Relaxed structures from a DFT study of the reaction HCHO* → CH2* + O* on Ir(111) precovered with 3.1 acac per nm²

They can include metastable forms and reference structures, such as a clean host or a free molecule. Learned potentials proposed many of the starting structures, and made any amorphous part.

A slab (C25H35Ir150O10), relaxed in rev-vdW-DF2 with the first 100 atoms held:
220
Lattice="13.643 0 0 -6.8215 11.8152 0 0 0 30" pbc="T T F"
Ir 1.364 0.788 6
Ir 4.093 0.788 6
Ir 6.821 0.788 6
Ir 9.55 0.788 6
Ir 12.279 0.788 6
Ir 0 3.151 6
Ir 2.729 3.151 6
Ir 5.457 3.151 6
Ir 8.186 3.151 6
Ir 10.914 3.151 6
Ir -1.364 5.514 6
Ir 1.364 5.514 6
Ir 4.093 5.514 6
Ir 6.822 5.514 6
Ir 9.55 5.514 6
Ir -2.729 7.877 6
Ir 0 7.877 6
Ir 2.729 7.877 6
Ir 5.457 7.877 6
Ir 8.186 7.877 6
Ir -4.093 10.24 6
Ir -1.364 10.24 6
Ir 1.364 10.24 6
Ir 4.093 10.24 6
Ir 6.822 10.24 6
Ir 0 0 8.228
Ir 2.729 0 8.228
Ir 5.457 0 8.228
Ir 8.186 0 8.228
Ir 10.914 0 8.228
Ir -1.364 2.363 8.228
Ir 1.364 2.363 8.228
Ir 4.093 2.363 8.228
Ir 6.822 2.363 8.228
Ir 9.55 2.363 8.228
Ir -2.729 4.726 8.228
Ir 0 4.726 8.228
Ir 2.729 4.726 8.228
Ir 5.457 4.726 8.228
Ir 8.186 4.726 8.228
Ir -4.093 7.089 8.228
Ir -1.364 7.089 8.228
Ir 1.364 7.089 8.228
Ir 4.093 7.089 8.228
Ir 6.821 7.089 8.228
Ir -5.457 9.452 8.228
Ir -2.729 9.452 8.228
Ir 0 9.452 8.228
Ir 2.729 9.452 8.228
Ir 5.457 9.452 8.228
Ir 0 1.575 10.456
Ir 2.729 1.575 10.456
Ir 5.457 1.575 10.456
Ir 8.186 1.575 10.456
Ir 10.914 1.575 10.456
Ir -1.364 3.938 10.456
Ir 1.364 3.938 10.456
Ir 4.093 3.938 10.456
Ir 6.822 3.938 10.456
Ir 9.55 3.938 10.456
Ir -2.729 6.301 10.456
Ir 0 6.301 10.456
Ir 2.729 6.301 10.456
Ir 5.457 6.301 10.456
Ir 8.186 6.301 10.456
Ir -4.093 8.665 10.456
Ir -1.364 8.665 10.456
Ir 1.364 8.665 10.456
Ir 4.093 8.665 10.456
Ir 6.821 8.665 10.456
Ir -5.457 11.027 10.456
Ir -2.729 11.027 10.456
Ir 0 11.027 10.456
Ir 2.729 11.027 10.456
Ir 5.457 11.027 10.456
Ir 1.364 0.788 12.684
Ir 4.093 0.788 12.684
Ir 6.821 0.788 12.684
Ir 9.55 0.788 12.684
Ir 12.279 0.788 12.684
Ir 0 3.151 12.684
Ir 2.729 3.151 12.684
Ir 5.457 3.151 12.684
Ir 8.186 3.151 12.684
Ir 10.914 3.151 12.684
Ir -1.364 5.514 12.684
Ir 1.364 5.514 12.684
Ir 4.093 5.514 12.684
Ir 6.822 5.514 12.684
Ir 9.55 5.514 12.684
Ir -2.729 7.877 12.684
Ir 0 7.877 12.684
Ir 2.729 7.877 12.684
Ir 5.457 7.877 12.684
Ir 8.186 7.877 12.684
Ir -4.093 10.24 12.684
Ir -1.364 10.24 12.684
Ir 1.364 10.24 12.684
Ir 4.093 10.24 12.684
Ir 6.822 10.24 12.684
Ir 8.193 0.015 14.902
Ir 10.929 0.009 14.895
Ir -1.365 2.369 14.934
Ir 1.349 2.377 14.925
Ir 4.081 2.372 14.872
Ir 6.819 2.37 14.897
Ir 9.541 2.368 14.932
Ir -0.001 4.73 14.904
Ir 2.721 4.724 14.901
Ir 5.452 4.732 14.912
Ir 8.175 4.723 14.907
Ir 10.911 4.725 14.948
Ir -1.359 7.107 14.937
Ir 1.379 7.082 14.911
Ir 4.098 7.08 14.901
Ir 6.83 7.062 14.938
Ir -5.445 9.448 14.901
Ir -2.727 9.45 14.902
Ir 0.022 9.429 14.917
Ir 2.752 9.439 14.915
Ir 5.464 9.449 14.896
Ir -6.813 11.807 14.931
Ir -4.098 11.805 14.906
Ir -1.37 11.81 14.877
Ir 9.554 7.069 14.965
Ir 5.415 1.565 17.046
Ir 6.837 8.671 17.035
Ir 2.719 11.028 17.048
Ir 0.021 11.051 17.032
Ir 0.026 1.565 17.1
Ir 2.758 1.594 17.069
Ir 8.171 1.559 17.116
Ir 10.886 1.599 17.1
Ir -1.381 3.891 17.093
Ir 4.06 3.916 17.068
Ir 6.759 3.911 17.134
Ir -2.694 6.307 17.12
Ir 0.027 6.311 17.086
Ir 2.739 6.288 17.113
Ir -4.091 8.673 17.136
Ir -1.307 8.709 17.088
Ir 1.407 8.678 17.121
Ir 4.158 8.724 17.081
Ir -5.415 11.036 17.107
Ir 5.464 11.045 17.138
Ir 9.492 3.965 17.183
Ir 5.416 6.309 17.208
Ir 8.183 6.317 17.158
Ir -2.692 11.042 17.174
Ir 1.335 3.96 17.27
O 4.693 8.394 19.04
O -1.366 9.306 19.034
O -0.986 3.785 19.065
C 8.716 4.494 19.15
C 0.017 5.92 19.132
O 8.514 5.864 19.108
C 3.167 6.582 19.136
C 4.655 7.002 19.139
C -2.503 10.105 19.108
O 0.091 1.336 19.19
O 10.678 1.311 19.197
O 7.839 1.509 19.21
C 7.298 3.839 19.176
C 0.246 4.39 19.18
O -2.358 6.381 19.207
O 1.703 8.542 19.229
C -3.696 9.145 19.197
O -5.457 10.748 19.238
C 5.381 11.283 19.249
C 10.881 0.091 19.523
H 6.64 4.496 19.75
H 3.069 5.633 19.682
H 0.841 6.394 19.672
H -3.416 8.211 19.702
C -4.96 9.643 19.654
H 5.435 10.296 19.724
C 13.212 0.401 19.827
C 7.286 2.505 19.754
C -1.243 6.345 19.778
C 2.365 7.651 19.815
H 6.537 6.544 20.125
H -1.455 11.705 20.081
H 10.637 4.419 20.174
C -2.369 11.117 20.234
H 1.343 2.857 20.255
C 9.606 4.086 20.314
C 5.459 6.511 20.327
H 2.074 11.539 20.272
H -3.232 11.799 20.262
H 9.631 2.994 20.418
C 1.01 3.889 20.401
H 3.224 10.156 20.417
C 3.11 11.243 20.474
H 1.885 4.517 20.613
H 5.171 5.479 20.577
H 6.869 9.028 20.649
H 8.211 7.83 20.678
C 7.955 8.897 20.731
H 5.546 2.436 20.969
C 6.634 2.289 21.087
H 9.201 4.538 21.242
C -1.211 6.788 21.21
H 5.252 7.144 21.211
H -0.821 7.822 21.211
H -2.292 10.585 21.203
C -0.2 0.387 21.313
H 0.337 3.917 21.281
C 2.398 7.73 21.32
H 0.825 0.705 21.543
H 6.819 1.275 21.461
H 3.376 11.568 21.5
H -2.223 6.793 21.637
H 3.385 8.107 21.635
H 1.622 8.414 21.687
H -5.352 9.281 21.712
H 6.421 11.215 21.746
H 12.75 1.117 21.768
H 6.988 3.038 21.811
H -0.536 6.163 21.811
H 2.276 6.733 21.768
